| formula | symmetry | functional | remark | formation energy [eV/atom] |
|---|---|---|---|---|
| Hf₂ZrTaSi₄ | #25 | PET-OMat-S (machine-learned potential) | - | -0.42 |
| WSe₃ | #113 | DFT-PBE | - | -0.02 |
| ordered In₀.₄Ga₀.₂Al₀.₄Sb | #44 | DFT-PBE | - | -0.14 |
| ordered CuGe₀.₅Si₀.₅O₃ | #146 | MACE-MPA-0 (machine-learned potential) | - | -1.55 |
| CeCuSnH | #164 | SevenNet-l3i5+D3(BJ) (machine-learned potential) | - | -0.48 |
| HfSi5N8 | F-43m | DFT-PBEsol | - | -1.13 |
| ordered Ga₁.₅Al₁.₅N₂As | #25 | DFT (r2SCAN) | - | -0.65 |
| RuIrNiAl | #160 | DFT-PBE | - | -0.14 |
| Gd3Au3Ga8 | Immm | PBE+U | - | -0.54 |
| Sn₂Pb₃Si₃ | #8 | optB88-vdW | doubtful: it includes the strain energy of another functional's geometry | 0.36 |
| Mo₃Ru₆Co | #156 | PET-OMat-S (machine-learned potential) | - | 0.11 |
| BiNbO4 | Cmmm | DFT (r2SCAN) | - | -2.18 |
| DyScTe2 | R-3m | SCAN | doubtful: it includes the strain energy of another functional's geometry | -1.44 |
| ordered Ba₀.₅Ca₀.₅ZrO₃ | #25 | DFT-PBEsol | - | -3.33 |
| ordered Hf₀.₅Zr₀.₅O₂ | #65 | SevenNet-l3i5+D3(BJ) (machine-learned potential) | - | -3.46 |
| ZrTi4N5 | I4/m | DFT-PBEsol | - | -1.91 |